{"compound": "gaseous ZnMe(CF3)", "system": "name: methyl(trifluoromethyl)zinc", "method": "r2SCAN-D4//ωB97X-D3(BJ)", "remark": "not checked against measurements", "adiabatic IE [eV]": 9.43, "adiabatic EA [eV]": 0.23, "anion vertical detachment energy [eV]": 1.23}
{"compound": "gaseous GeFI", "system": "name: fluoroiodogermylene", "method": "ωB97M-V//ωB97X-D3(BJ)", "remark": "not checked against measurements", "adiabatic IE [eV]": 9.27, "adiabatic EA [eV]": 1.40}
{"compound": "gaseous Mo(CO)4(NMe3)", "system": "name: tetracarbonyl(trimethylamine)molybdenum", "method": "ωB97M-V//ωB97X-D3(BJ)", "remark": "not checked against measurements; far from the other functionals", "IP_ad (cation rearranges during geometry optimization) [eV]": 6.83}
{"compound": "gaseous BMe2(NSi2H6)", "system": "name: (disilylamino)dimethylborane", "method": "ωB97M-V//ωB97X-D3(BJ)", "remark": "not checked against measurements", "adiabatic IE [eV]": 8.93}
{"compound": "gaseous InCl2(NEtMe)", "system": "name: dichloro(ethylmethylamido)indium", "method": "B2GP-PLYP-D3(BJ)//ωB97X-D3(BJ)", "remark": "not checked against measurements; the ion is at best metastable", "adiabatic IE [eV]": 7.97}
{"compound": "gaseous WF5(OiPr)", "system": "name: pentafluoro(isopropoxo)tungsten", "method": "PBE0-D3(BJ)//ωB97X-D3(BJ)", "remark": "not checked against measurements; the ion is at best metastable", "adiabatic IE [eV]": 10.47}
{"compound": "gaseous CH3CH2CHCH2CH3", "method": "ωB97M-V//ωB97X-D3(BJ)", "remark": "not checked against measurements", "adiabatic IE [eV]": 7.00}
{"compound": "gaseous Ta(NMe2)", "system": "name: (dimethylamido)tantalum", "method": "B2GP-PLYP-D3(BJ)//ωB97X-D3(BJ)", "remark": "not checked against measurements; spin-contaminated; a ground state's spin is unsure", "adiabatic IE [eV]": 6.51}
{"compound": "gaseous GeBrI", "system": "name: bromoiodogermylene", "method": "r2SCAN-D4//ωB97X-D3(BJ)", "remark": "not checked against measurements", "adiabatic IE [eV]": 9.12, "adiabatic EA [eV]": 1.82}
{"compound": "gaseous CoH2", "system": "name: cobalt dihydride", "method": "CCSD(T)//ωB97X-D3(BJ)", "remark": "not checked against measurements", "IP_ad (cation rearranges during geometry optimization) [eV]": 7.47, "VEA [eV]": 1.36, "adiabatic EA [eV]": 1.37, "anion vertical detachment energy [eV]": 1.37}
{"compound": "gaseous MoO2(NH2)2", "system": "name: diamidodioxomolybdenum", "method": "B2GP-PLYP-D3(BJ)//ωB97X-D3(BJ)", "remark": "not checked against measurements", "adiabatic IE [eV]": 9.44, "adiabatic EA [eV]": 0.86, "anion vertical detachment energy [eV]": 1.86}
{"compound": "gaseous CoCp(N2)", "system": "name: (cyclopentadienyl)(dinitrogen)cobalt", "method": "ωB97M-V//ωB97X-D3(BJ)", "remark": "not checked against measurements", "adiabatic IE [eV]": 6.77}
{"compound": "gaseous FeF2(CO)2", "system": "name: dicarbonyldifluoroiron", "method": "B2GP-PLYP-D3(BJ)//ωB97X-D3(BJ)", "remark": "not checked against measurements; a ground state's spin is unsure", "adiabatic IE [eV]": 9.17, "adiabatic EA [eV]": 1.60, "anion vertical detachment energy [eV]": 2.45}
{"compound": "gaseous CoCp(CO)(N2)", "system": "name: carbonyl(cyclopentadienyl)(dinitrogen)cobalt", "method": "B2GP-PLYP-D3(BJ)//ωB97X-D3(BJ)", "remark": "not checked against measurements; the double hybrid and the other functionals disagree; a ground state's spin is unsure; spin-contaminated", "adiabatic IE [eV]": 7.64}
{"compound": "gaseous AlI3", "system": "name: aluminium triiodide", "method": "r2SCAN-D4//ωB97X-D3(BJ)", "adiabatic IE [eV]": 9.19}
{"compound": "gaseous CF3CF2CH3", "system": "name: 1,1,1,2,2-pentafluoropropane", "method": "ωB97M-V//ωB97X-D3(BJ)", "adiabatic IE [eV]": 11.40}
{"compound": "gaseous BH2(tBu)", "system": "name: (tert-butyl)borane", "method": "ωB97M-V//ωB97X-D3(BJ)", "remark": "not checked against measurements", "IP_ad (cation rearranges during geometry optimization) [eV]": 9.11}
{"compound": "gaseous LaBr2", "system": "name: lanthanum dibromide", "method": "B2GP-PLYP-D3(BJ)//ωB97X-D3(BJ)", "remark": "not checked against measurements", "adiabatic IE [eV]": 5.95, "VEA [eV]": 1.25, "adiabatic EA [eV]": 1.37, "anion vertical detachment energy [eV]": 1.42}
{"compound": "gaseous C2H3Cl4Si2 (SMILES Cl[Si]1(Cl)[CH][Si](Cl)(Cl)C1)", "method": "ωB97M-V//ωB97X-D3(BJ)", "remark": "not checked against measurements", "IP_ad (cation rearranges during geometry optimization) [eV]": 8.38}
{"compound": "gaseous AsMe", "system": "name: methylarsenic", "method": "B2GP-PLYP-D3(BJ)//ωB97X-D3(BJ)", "adiabatic IE [eV]": 8.54}
{"compound": "gaseous Mo(NtBu)(NMe2)", "system": "name: (tert-butylimido)(dimethylamido)molybdenum", "method": "B2GP-PLYP-D3(BJ)//ωB97X-D3(BJ)", "remark": "not checked against measurements; a ground state's spin is unsure; spin-contaminated", "adiabatic IE [eV]": 6.23}
{"compound": "gaseous FeBr2(CO)2", "system": "name: dibromodicarbonyliron", "method": "r2SCAN-D4//ωB97X-D3(BJ)", "remark": "not checked against measurements; a ground state's spin is unsure", "adiabatic IE [eV]": 8.61}
{"compound": "gaseous c-C4F7", "system": "name: heptafluorocyclobutyl radical", "method": "ωB97M-V//ωB97X-D3(BJ)", "adiabatic IE [eV]": 10.06, "adiabatic EA [eV]": 3.10}
{"compound": "gaseous ZrMeCl", "system": "name: chloro(methyl)zirconium", "method": "PBE0-D3(BJ)//ωB97X-D3(BJ)", "remark": "not checked against measurements; a ground state's spin is unsure", "adiabatic IE [eV]": 6.66, "VEA [eV]": 0.79, "adiabatic EA [eV]": 0.89}
{"compound": "gaseous ZrO2", "system": "name: zirconium dioxide", "method": "ωB97M-V//ωB97X-D3(BJ)", "adiabatic IE [eV]": 8.98}
{"compound": "gaseous GaMe2(iPr)", "system": "name: isopropyldimethylgallium", "method": "r2SCAN-D4//ωB97X-D3(BJ)", "remark": "not checked against measurements", "adiabatic IE [eV]": 7.45}
{"compound": "gaseous NiBr2", "system": "name: nickel dibromide", "method": "r2SCAN-D4//ωB97X-D3(BJ)", "remark": "not checked against measurements; a ground state's spin is unsure; an electronic state is unsure", "IP_ad (cation rearranges during geometry optimization) [eV]": 10.58}
{"compound": "gaseous CHF2CF2OCH2", "method": "ωB97M-V//ωB97X-D3(BJ)", "remark": "not checked against measurements", "adiabatic IE [eV]": 7.76}
{"compound": "gaseous NiCl2(SMe2)", "system": "name: dichloro(dimethyl sulfide)nickel", "method": "B2GP-PLYP-D3(BJ)//ωB97X-D3(BJ)", "remark": "not checked against measurements; a ground state's spin is unsure", "adiabatic IE [eV]": 9.45}
{"compound": "gaseous IrMeCl2", "system": "name: dichloro(methyl)iridium", "method": "ωB97M-V//ωB97X-D3(BJ)", "remark": "not checked against measurements; a ground state's spin is unsure", "adiabatic IE [eV]": 9.38}
{"compound": "gaseous MoSF4", "system": "name: tetrafluorosulfidomolybdenum", "method": "B2GP-PLYP-D3(BJ)//ωB97X-D3(BJ)", "remark": "not checked against measurements; spin-contaminated", "IP_ad (cation rearranges during geometry optimization) [eV]": 11.54}
{"compound": "gaseous Rh(CO)(SMe2)", "system": "name: carbonyl(dimethyl sulfide)rhodium", "method": "ωB97M-V//ωB97X-D3(BJ)", "remark": "not checked against measurements; a ground state's spin is unsure", "adiabatic IE [eV]": 6.79}